r2SCAN predicts that an In atom (bonded to 6 O; 3.74 Å from the defect) at an O vacancy holding one H (charge -1; as H on metal; the missing O was bonded to 4 In; nearest metals In at 1.5 Å, In at 2.1 Å, In at 2.2 Å, In at 2.5 Å and Zn at 3.7 Å) in a-InGaZnO (In:Ga:Zn = 5:1:6) (remark: not checked against measurements; a learned potential made the glass; it may ionize in a larger cell; metals trap two of the electrons, and in HSE06 such forms are almost never as stable as charge +1; without the cell's charged background, about 0.2 eV higher per unit of positive charge; with the core hole its sign may differ) has an initial-state chemical shift of the In 1s binding energy from its mean in the defect-free film of -0.42 eV and an initial-state In 1s core-level shift (CLS) from the same atom's binding energy in the pristine structure of -0.10 eV. r2SCAN gives an In atom (bonded to 4 O; to 5 O without the defect; 2.45 Å from the defect) at an O vacancy (charge 0; the missing O was bonded to 1 In, 1 Ga and 1 Zn; nearest metals Ga at 1.6 Å, Zn at 1.8 Å, In at 2.5 Å, Zn at 3.2 Å and Ga at 3.3 Å) in amorphous In-Ga-Zn oxide (In:Ga:Zn = 1:2:1) (remark: not checked against measurements; a learned potential made the glass; with the core hole its sign may differ) an initial-state chemical shift of the In 1s binding energy from its mean in the defect-free film of 0.72 eV and an initial-state In 1s core-level shift (CLS) from the same atom's binding energy in the pristine structure of 0.50 eV. r2SCAN gives an In atom (bonded to 5 O; to 6 O without the defect; 2.53 Å from the defect) at an O vacancy holding one H (charge +1; as H on metal; the missing O was bonded to 4 In; nearest metals In at 2.0 Å, In at 2.4 Å, In at 2.5 Å, In at 2.7 Å and Zn at 3.1 Å) in amorphous indium zinc oxide with an atomic In:Zn ratio of 5:1 (remark: not checked against measurements; a learned potential made the glass; without the cell's charged background, about 0.2 eV higher per unit of positive charge; with the core hole its sign may differ) an initial-state chemical shift of the In 1s binding energy from its mean in the defect-free film of 0.39 eV and an initial-state In 1s core-level shift (CLS) from the same atom's binding energy in the pristine structure of 0.38 eV. r2SCAN predicts that an In atom (bonded to 6 O; 2.57 Å from the defect) at interstitial H (charge -1; as a hydroxyl; nearest metals Zn at 2.5 Å, In at 2.6 Å, In at 2.6 Å, Ga at 2.6 Å and In at 2.9 Å) in a-InGaZnO (In:Ga:Zn = 3:1:1) (remark: not checked against measurements; a learned potential made the glass; metals trap two of the electrons, and in HSE06 such forms are almost never as stable as charge +1; includes a lasting rearrangement of the glass; without the cell's charged background, about 0.2 eV higher per unit of positive charge; with the core hole its sign may differ) has an initial-state chemical shift of the In 1s binding energy from its mean in the defect-free film of -0.47 eV and an initial-state In 1s core-level shift (CLS) from the same atom's binding energy in the pristine structure of -0.17 eV. r2SCAN predicts that an In atom (bonded to 6 O; 3.26 Å from the defect) at interstitial H (charge +1; as a hydroxyl; nearest metals In at 2.5 Å, In at 2.7 Å, In at 2.7 Å, In at 2.8 Å and In at 2.9 Å) in amorphous indium gallium oxide with an atomic In:Ga ratio of 2:1 (remark: not checked against measurements; a learned potential made the glass; without the cell's charged background, about 0.2 eV higher per unit of positive charge; with the core hole its sign may differ) has an initial-state chemical shift of the In 1s binding energy from its mean in the defect-free film of 0.01 eV and an initial-state In 1s core-level shift (CLS) from the same atom's binding energy in the pristine structure of 0.05 eV. r2SCAN gives an In atom (bonded to 6 O; 2.96 Å from the defect) at interstitial H (charge -1; as a hydroxyl; nearest metals In at 2.5 Å, In at 2.5 Å, In at 2.8 Å, In at 3.0 Å and In at 3.3 Å) in amorphous indium gallium oxide with an atomic In:Ga ratio of 3:1 (remark: not checked against measurements; a learned potential made the glass; it may ionize in a larger cell; metals trap two of the electrons, and in HSE06 such forms are almost never as stable as charge +1; includes a lasting rearrangement of the glass; without the cell's charged background, about 0.2 eV higher per unit of positive charge; with the core hole its sign may differ) an initial-state chemical shift of the In 1s binding energy from its mean in the defect-free film of -0.04 eV and an initial-state In 1s core-level shift (CLS) from the same atom's binding energy in the pristine structure of 0.02 eV. r2SCAN predicts that an In atom (bonded to 5 O; 3.24 Å from the defect) at interstitial H (charge +1; as a hydroxyl; nearest metals In at 2.4 Å, In at 2.6 Å, In at 2.7 Å, In at 2.9 Å and In at 3.0 Å) in In2O3 in the amorphous state (remark: not checked against measurements; a learned potential made the glass; without the cell's charged background, about 0.2 eV higher per unit of positive charge; with the core hole its sign may differ) has an initial-state chemical shift of the In 1s binding energy from its mean in the defect-free film of 0.27 eV and an initial-state In 1s core-level shift (CLS) from the same atom's binding energy in the pristine structure of 0.03 eV. r2SCAN predicts that an In atom (bonded to 6 O; 3.95 Å from the defect) at two interstitial H from a split H2 (charge 0; as one H on metal and a hydroxyl; the metals nearest to either H are Zn at 1.6 Å, In at 2.7 Å, In at 2.8 Å, Zn at 2.8 Å and In at 3.1 Å) in a-InGaZnO (In:Ga:Zn = 2:1:2) (remark: not checked against measurements; a learned potential made the glass; with the core hole its sign may differ) has an initial-state chemical shift of the In 1s binding energy from its mean in the defect-free film of -0.45 eV and an initial-state In 1s core-level shift (CLS) from the same atom's binding energy in the pristine structure of 0.09 eV. r2SCAN gives an In atom (bonded to 5 O; 3.04 Å from the defect) at interstitial H (charge +1; as a hydroxyl; nearest metals In at 2.6 Å, In at 2.7 Å, In at 3.0 Å, In at 3.1 Å and In at 3.1 Å) in amorphous In-Zn oxide (In:Zn = 2:1) (remark: not checked against measurements; a learned potential made the glass; includes a lasting rearrangement of the glass; without the cell's charged background, about 0.2 eV higher per unit of positive charge; with the core hole its sign may differ) an initial-state chemical shift of the In 1s binding energy from its mean in the defect-free film of -0.08 eV and an initial-state In 1s core-level shift (CLS) from the same atom's binding energy in the pristine structure of 0.01 eV. r2SCAN predicts that an In atom (bonded to 6 O; 3.88 Å from the defect) at an O vacancy with one H 4.1 Å away (charge -1; as H on metal; the missing O was bonded to 2 In and 2 Zn; the metals nearest to the vacant site are Zn at 1.6 Å, In at 1.8 Å, In at 2.5 Å, In at 3.1 Å and Zn at 3.3 Å) in amorphous In-Zn oxide (In:Zn = 1:1) (remark: not checked against measurements; a learned potential made the glass; metals trap two of the electrons, and in HSE06 such forms are almost never as stable as charge +1; without the cell's charged background, about 0.2 eV higher per unit of positive charge; with the core hole its sign may differ) has an initial-state chemical shift of the In 1s binding energy from its mean in the defect-free film of -0.23 eV and an initial-state In 1s core-level shift (CLS) from the same atom's binding energy in the pristine structure of 0.05 eV. r2SCAN gives an In atom (bonded to 6 O; 3.36 Å from the defect) at an O vacancy holding one H (charge -1; as H on metal; the missing O was bonded to 1 In, 1 Ga and 2 Zn; nearest metals Zn at 1.8 Å, Zn at 1.9 Å, Ga at 2.1 Å, In at 2.4 Å and In at 3.4 Å) in a-InGaZnO (In:Ga:Zn = 2:3:1) (remark: not checked against measurements; a learned potential made the glass; metals trap two of the electrons, and in HSE06 such forms are almost never as stable as charge +1; without the cell's charged background, about 0.2 eV higher per unit of positive charge; with the core hole its sign may differ) an initial-state chemical shift of the In 1s binding energy from its mean in the defect-free film of -0.27 eV and an initial-state In 1s core-level shift (CLS) from the same atom's binding energy in the pristine structure of -0.38 eV. r2SCAN predicts that an In atom (bonded to 6 O; 3.23 Å from the defect) at an O vacancy holding one H (charge +1; as H on metal; the missing O was bonded to 3 In and 1 Zn; nearest metals In at 2.2 Å, In at 2.3 Å, Zn at 2.5 Å, In at 2.6 Å and Ga at 3.3 Å) in amorphous In-Ga-Zn oxide (In:Ga:Zn = 4:1:1) (remark: not checked against measurements; a learned potential made the glass; without the cell's charged background, about 0.2 eV higher per unit of positive charge; with the core hole its sign may differ) has an initial-state chemical shift of the In 1s binding energy from its mean in the defect-free film of 0.17 eV and an initial-state In 1s core-level shift (CLS) from the same atom's binding energy in the pristine structure of -0.05 eV.